formula; symmetry; system; functional; result; experiment
CrTiO3F; Cc; -; PBE; E_form -2.66 eV per atom; -
Ni21Ru2B6; Fm-3m; -; PBEsol; E_form -0.19 eV per atom; -
Sr3AsCl3; Pm-3m; -; r2SCAN+rVV10; calculated band gap E_g 1.93 eV; -
W2Mo3Te6Cl6; P1; -; r2SCAN+rVV10; mean atomic volume 24.9 Å³ per atom; -
Ni2SiP; P2_12_12_1; -; PBE; net spin moment 0.00 μB/atom; -
LiAgCl4; C2/m; -; r2SCAN; net spin moment 0.00 μB/atom; -
LaAg3F12; R-3; -; r2SCAN; "reaction energy for F2 evolution 1.06 eV per molecule; first-step weight loss due to F2 release 2.8 %"; -
Li9Si2; R-3m; -; PBE; mean atomic volume 15.2 Å³ per atom; -
AgHg2InSe4; I-4; -; r2SCAN+rVV10; "theoretical density 6.90 g/cm^3; ΔE vs. competing phases 15 meV atom⁻¹; E_coh 2.62 eV per atom"; -
K2TlI; R-3m; -; HSE06; "theoretical density 3.77 g/cm^3; ΔE vs. competing phases 224 meV atom⁻¹"; -
AlF2; Amm2; without spin polarization; r2SCAN; "theoretical density 2.55 g/cm^3; E_coh 4.86 eV per atom"; -
Sb4Si3S12; R3; -; r2SCAN; mean atomic volume 36.7 Å³ per atom; -
CsTlF3; R-3; -; r2SCAN+rVV10; E_form -2.48 eV per atom; -
α-CsCl; Pm-3m; -; r2SCAN0; E_form -2.27 eV per atom; formation enthalpy = -442.8 kJ/mol (298 K)
NaBiCd2Se4; P-3m1; -; HSE06; calculated smallest direct band-gap energy E_g,dir 2.00 eV; -
Li2BrCl; I-42d; -; r2SCAN+rVV10; "theoretical density 2.42 g/cm^3; E_coh 3.42 eV per atom"; -